| Crystal | Space group | Case | Theory | Remark | Equilibrium activation energy of diffusion by Ta vacancies, from its most stable site (Ta-rich) [eV] | Equilibrium activation energy of diffusion by Ta vacancies, from its most stable site (N-rich) [eV] |
|---|---|---|---|---|---|---|
| TaN | P-6m2 | Be dissolved, rich limits from the elemental reference phases or the onset of spontaneous vacancy formation, neglecting secondary compound phases | r2SCAN | this method missed its lab check; this route is in doubt | 5.69 | 2.60 |